DFT results

Q: What does ωB97M-V//PBE0-D3(BJ) give for the gas-phase reaction InH2(OMe) → InH + MeOH (remark: not checked against measurements)?
A: The enthalpy of reaction at 298 K is 41.6 kJ/mol, the Δ_rG (298 K, 1 bar) is 3 kJ/mol, the Δ_rG (500 K, 1 bar) is -23 kJ/mol and the Δ_rG (700 K, 1 bar) is -48 kJ/mol.

Task: estimate the ωB97M-V//ωB97X-D3(BJ) result for the exchange reaction MoO₂Br₂(g) + SiH₂Cl₂(g) → MoH(O)₂Br(g) + SiHBrCl₂(g) (remark: not checked against measurements).
Answer: ΔH_rxn at 298 K 37.7 kJ/mol, ΔG of reaction at 100 °C and 1 bar 32.0 kJ/mol, ΔG of reaction at 200 °C and 1 bar 30.2 kJ/mol, ΔG of reaction at 300 °C and 1 bar 28.3 kJ/mol and ΔG of reaction at 400 °C and 1 bar 26.4 kJ/mol

Task: estimate the optB88-vdW//PBE0-D3(BJ) result for the gas-phase reaction Rh2Cl2(CO)4 → Rh2Cl2(CO)3 + CO (remark: not checked against measurements).
Answer: enthalpy of reaction at 298 K 220.2 kJ/mol

Task: estimate the PBE0-D3(BJ) result for the gas-phase reaction AlH2(Me-amd) → AlH2 + Me-amd (Me-amd: N,N'-dimethylacetamidinate) (remark: not checked against measurements).
Answer: enthalpy of reaction at 298 K 483.9 kJ/mol and ΔS_reaction (T = 298 K, P = 1 bar) 172 J/(mol K)